Compound, Symmetry, Method, Result
BaPt3In4, No. 123, r2SCAN meta-GGA, 5p orbital population per In atom (occupied states) 2.0; centroid of the occupied In 5p PDOS (EF = 0) -3.48 eV
La2Pd4Zn3Ga, No. 115, r2SCAN meta-GGA, 3d orbital population per Zn atom (occupied states) 10; centroid of the occupied Zn 3d PDOS (EF = 0) -7.35 eV; 4s orbital population per Ga atom (occupied states) 1.3; centroid of the occupied Ga 4s PDOS (EF = 0) -6.42 eV; 4p orbital population per Ga atom (occupied states) 2.3; centroid of the occupied Ga 4p PDOS (EF = 0) -2.78 eV
Sr2Cu(HSeO3)2(SeO3)2, No. 2, r²SCAN+U, 2p orbital population per O atom (occupied states) 5.0; centre of gravity of the occupied O 2p states with respect to the top of the valence band -2.61 eV
Zr5Pb3As, No. 193, r2SCAN meta-GGA, 4s orbital population per As atom (occupied states) 1.5; centroid of the occupied As 4s PDOS (EF = 0) -11.92 eV; 4p orbital population per As atom (occupied states) 3.6; centroid of the occupied As 4p PDOS (EF = 0) -4.03 eV
M'-YTaO4, P2/c, r2SCAN meta-GGA, 4d orbital population per Y atom (occupied states) 1.1; centre of gravity of the occupied Y 4d states with respect to the top of the valence band -2.77 eV; 5d orbital population per Ta atom (occupied states) 2.3; centre of gravity of the occupied Ta 5d states with respect to the top of the valence band -3.48 eV; 2p orbital population per O atom (occupied states) 4.9; centre of gravity of the occupied O 2p states with respect to the top of the valence band -2.13 eV
GdCoTeO6, No. 163, r²SCAN+U, 5s orbital population per Te atom (occupied states) 0.7; centre of gravity of the occupied Te 5s states with respect to the top of the valence band -9.42 eV; 5p orbital population per Te atom (occupied states) 1.2; centre of gravity of the occupied Te 5p states with respect to the top of the valence band -5.59 eV; 2p orbital population per O atom (occupied states) 5.0; centre of gravity of the occupied O 2p states with respect to the top of the valence band -2.78 eV
YPtSb, F-43m, r2SCAN meta-GGA, 5p orbital population per Sb atom (occupied states) 3.6; centre of gravity of the occupied Sb 5p states with respect to the top of the valence band -3.48 eV
Sr2Eu(AsO4)2, R-3m, r2SCAN meta-GGA, 5d orbital population per Eu atom (occupied states) 0.7; centroid of the occupied Eu 5d PDOS (EF = 0) -6.99 eV; 4f orbital population per Eu atom (occupied states) 6.9; centroid of the occupied Eu 4f PDOS (EF = 0) -0.11 eV; 4s orbital population per As atom (occupied states) 0.5; centroid of the occupied As 4s PDOS (EF = 0) -12.44 eV
CoIn2, No. 2, r2SCAN meta-GGA, 3d orbital population per Co atom (occupied states) 7.9; centroid of the occupied Co 3d PDOS (EF = 0) -2.15 eV; 5s orbital population per In atom (occupied states) 1.2; centroid of the occupied In 5s PDOS (EF = 0) -5.47 eV; 5p orbital population per In atom (occupied states) 2.1; centroid of the occupied In 5p PDOS (EF = 0) -3.78 eV
VCrCoIr, Pmmm, r2SCAN meta-GGA, 3d orbital population per V atom (occupied states) 3.9; centroid of the occupied V 3d PDOS (EF = 0) -2.59 eV; 3d orbital population per Cr atom (occupied states) 5.1; centroid of the occupied Cr 3d PDOS (EF = 0) -2.24 eV; 3d orbital population per Co atom (occupied states) 7.7; centroid of the occupied Co 3d PDOS (EF = 0) -2.54 eV
KSb(NO3)F3, Pbca, r2SCAN meta-GGA, 3p orbital population per K atom (occupied states) 6.0; centre of gravity of the occupied K 3p states with respect to the top of the valence band -10.93 eV; 5s orbital population per Sb atom (occupied states) 1.7; centre of gravity of the occupied Sb 5s states with respect to the top of the valence band -5.19 eV; 5p orbital population per Sb atom (occupied states) 1.2; centre of gravity of the occupied Sb 5p states with respect to the top of the valence band -3.78 eV
NdCoGa, No. 62, r2SCAN meta-GGA, 5d orbital population per Nd atom (occupied states) 2.4; centroid of the occupied Nd 5d PDOS (EF = 0) -1.94 eV; 3d orbital population per Co atom (occupied states) 7.7; centroid of the occupied Co 3d PDOS (EF = 0) -2.01 eV; 4s orbital population per Ga atom (occupied states) 1.2; centroid of the occupied Ga 4s PDOS (EF = 0) -6.47 eV